{"formula": "NbSiSe", "sg": "P4/nmm", "xc": "r²SCAN", "D_calc [g/cc]": 5.80, "energy above the lowest-energy combination of other phases [meV atom⁻¹]": 26, "cohesive energy [eV per atom]": 5.30, "DOS at the Fermi level [per eV per atom]": 0.36}
{"formula": "ordered Mg₀.₂₅Cd₀.₂₅Zn₀.₅Te", "sg": "Pm", "xc": "r2SCAN+rVV10", "D_calc [g/cc]": 5.20, "energy above the lowest-energy combination of other phases [meV atom⁻¹]": 25, "cohesive energy [eV per atom]": 2.68}
{"formula": "(ClF₂)(PF₆)", "sg": "Pcca", "xc": "r2SCAN+rVV10", "D_calc [g/cc]": 2.89, "energy above the lowest-energy combination of other phases [meV atom⁻¹]": -3, "cohesive energy [eV per atom]": 3.19}
{"formula": "Na₂BaO", "sg": "P4/nmm", "xc": "r²SCAN", "D_calc [g/cc]": 2.83, "energy above the lowest-energy combination of other phases [meV atom⁻¹]": 23, "cohesive energy [eV per atom]": 3.11, "DOS at the Fermi level [per eV per atom]": 0.26}
{"formula": "SrIn₂AsP", "sg": "Pnma", "xc": "r2SCAN+rVV10", "D_calc [g/cc]": 5.20, "energy above the lowest-energy combination of other phases [meV atom⁻¹]": 3, "cohesive energy [eV per atom]": 3.55}
{"formula": "Mg₃Ga₂P₄", "sg": "Pbam", "xc": "r²SCAN", "D_calc [g/cc]": 3.05, "cohesive energy [eV per atom]": 3.20}
{"formula": "MgCN2", "sg": "R-3m", "xc": "r2SCAN+rVV10", "D_calc [g/cc]": 2.48, "energy above the lowest-energy combination of other phases [meV atom⁻¹]": -324, "cohesive energy [eV per atom]": 5.57}
{"formula": "α-manganese monoselenide", "sg": "Fm-3m", "expt.": "density 5.45 g/cm³ (cubic, 298 K)", "xc": "r2SCAN+U", "D_calc [g/cc]": 5.43, "energy above the lowest-energy combination of other phases [meV atom⁻¹]": 35}
{"formula": "BiGaO3", "sg": "Pmc21", "xc": "r²SCAN", "D_calc [g/cc]": 8.44, "cohesive energy [eV per atom]": 4.39}
{"formula": "ScTeCl", "sg": "Pmmn", "xc": "optB86b-vdW", "D_calc [g/cc]": 4.06, "energy above the lowest-energy combination of other phases [meV atom⁻¹]": 40}
{"formula": "NaZnSnSb", "sg": "P2₁2₁2₁", "xc": "r²SCAN", "D_calc [g/cc]": 5.15, "energy above the lowest-energy combination of other phases [meV atom⁻¹]": 63, "cohesive energy [eV per atom]": 2.34}
{"formula": "BeSiP₂", "sg": "P-4m2", "xc": "r²SCAN", "D_calc [g/cc]": 2.47, "energy above the lowest-energy combination of other phases [meV atom⁻¹]": 8, "cohesive energy [eV per atom]": 4.25}
{"formula": "In2GaAlSe4", "sg": "P3m1", "xc": "r²SCAN", "D_calc [g/cc]": 4.74, "energy above the lowest-energy combination of other phases [meV atom⁻¹]": 69, "cohesive energy [eV per atom]": 3.37}
{"formula": "GeSi₂", "sg": "P4₂/ncm", "xc": "r²SCAN", "D_calc [g/cc]": 3.31, "energy above the lowest-energy combination of other phases [meV atom⁻¹]": 66, "cohesive energy [eV per atom]": 4.34}
{"formula": "CaY2S3", "sg": "C2/m", "xc": "r²SCAN", "D_calc [g/cc]": 4.03, "energy above the lowest-energy combination of other phases [meV atom⁻¹]": 16, "cohesive energy [eV per atom]": 5.51, "DOS at the Fermi level [per eV per atom]": 0.35}
{"formula": "BaSc₂Si₂O₈", "sg": "R-3", "xc": "r²SCAN", "D_calc [g/cc]": 3.94, "energy above the lowest-energy combination of other phases [meV atom⁻¹]": 107, "cohesive energy [eV per atom]": 6.59}